When Pb$_{Sb}$ in Cs$_{3}$SbTe$_{3}$ (R3m) (1/4 substitution) is calculated with r²SCAN+rVV10, the net spin moment of the cell is 1 μB and the largest spin moment on one atom is 0.142 μB.

We ran AM05 on K$_{4}$IBrCl$_{2}$F$_{4}$ (Amm2) (remark: doubtful: it includes the strain energy of another functional's geometry) and found that its energy of mixing from K2BrClF2 and K2IClF2 in the I4mm structure is -1.210 meV/atom.

When Cu$_{2}$CaAs$_{2}$ (P4/nmm) is calculated with DFT (PBEsol), the bulk modulus is 91 GPa.

We ran HSE12 on P substituting for Se in Cd2GeSe4 (I-4) (1 in 20) and found that its theoretical widest gap near the Fermi level is 1.779 eV, its theoretical gap between filled and empty levels is 1.779 eV, its net spin moment of the cell is 1 μB and its largest spin moment on one atom is 0.467 μB.

We ran DFT (r2SCAN) on the (10-11) surface of W6Fe7 (R-3m) (4.0 Å film) (remark: doubtful) and found that its surface energy is 3.16 J/m2.

We ran rVV10 on Lu substituting for Sb in tetradymite-type Sb2SeTe2 (R-3m) (1 in 14) and found that its substitution energy is -3.16 eV.

We ran DFT (PBEsol) on the La$_{5}$P$_{4}$S (001) surface (I4/mmm) (t$_{film}$ = 14.9 Å) and found that its surface energy is 0.73 J/m2.

We ran hybrid DFT (HSE06) on the AuY$_{2}$ (001) surface (Pnma) (t$_{film}$ = 13.3 Å) and found that its work function is 2.73 eV.